Calculated properties

We ran r²SCAN+rVV10 on a surface O atom (bonded to Si, and to Si of the adsorbate; 0.3 Å below the adsorbate-free surface's top heavy atom) beside the adsorbed product of the step O-SiHMe(OEt)* + O3 → O-SiMe(OEt)(OOOH)* (earlier: SiHMe(OEt)2 binds at O-H and loses OEt as EtOH) on α-cristobalite SiO₂(101) surface with 4.9 single silanol groups per nm² (coverage 0.61 × 10¹⁴ cm⁻²) (remark: the product may have lower forms) and found that its d_O-Si is 1.61 angstrom and its O–Si(ads) bond length is 1.61 angstrom.
We ran RPBE at r²SCAN's lattice on the complex formed by an O interstitial defect and an O interstitial defect in zinc-blende SiGe (ordered alloy host, Cs-symmetric defect with charge 0) and found that its length of the shortest O–Si bond at the defect center in a supercell of 64 lattice sites with single-k-point sampling is 1.635 angstrom and its O–Si bond length (2nd shortest at the defect, 64-site supercell, single k-point) is 1.639 angstrom.